{"formula": "amorphous HfO2 with 6.7 F atoms/nm²", "case": "surface Hf atom (bonded to 3 O and 4 F, and to N of the adsorbate; 2.6 Å below the adsorbate-free surface's top heavy atom) beside intact adsorbed SiMe2(NMe2)2, coverage 0.84 per nm²", "xc": "r2SCAN on r2SCAN+rVV10 geometries", "remark": "one small patch, and a learned potential made the glass; the surface is metastable, as it has a lower form", "Bader atomic charge q(Hf) in the electronic ground state [e]": 2.70, "Bader charge of Hf with the core hole (hole charge included) [e]": 2.85}
{"formula": "SiH3 adsorbed on a MnP-type RhSi(011) slab (axes b < a < c), Si-terminated and precovered with 8.8 Cl per nm²", "case": "1.58 nm² cell", "xc": "optB88-vdW//rev-vdW-DF2", "remark": "the same calculation in rev-vdW-DF2 missed its lab check on clean surfaces; an adsorbed state may be short-lived", "change in adsorption energy relative to the clean surface (positive = weaker binding) [eV]": 0.31}
{"formula": "h-BN", "sg": "P63/mmc", "case": "Al on B's site next to Be on B's site, at the measured lattice, charge +1, spin 1, about C1 symmetry, nucleus: B with 3 N at 1.42 to 1.44 Å, 1.42 Å from the atom with the most spin", "xc": "DD-PBE0 on HSE06 geometries", "a_iso(¹¹B) [MHz]": -11.8, "A_dip(¹¹B) (A∥ = A_iso + 2A_dip) [MHz]": 1.97, "boron-11 quadrupole coupling constant (QCC) [MHz]": 3.86, "net unpaired spin inside the atomic Voronoi polyhedron [electrons]": 0.000}
{"formula": "zinc-blende Si0.5Ge0.5", "case": "tin–vacancy complex (SnGe–VSi), an ordered alloy, charge -1, spin 1/2, about Cs symmetry, nucleus: Sn with 3 Si at 2.73 Å and 3 Ge at 2.94 to 3.02 Å, part of the defect, 3.02 Å from the atom with the most spin", "xc": "HSE06", "remark": "sensitive to the k-mesh; rough, as it's sensitive to the k-mesh; the isotropic part lacks core polarization", "A(¹¹⁹Sn) principal value (smallest in magnitude) [MHz]": 264, "A(¹¹⁹Sn) principal value (middle in magnitude) [MHz]": 328, "largest-magnitude principal value of the ¹¹⁹Sn hyperfine tensor [MHz]": 339}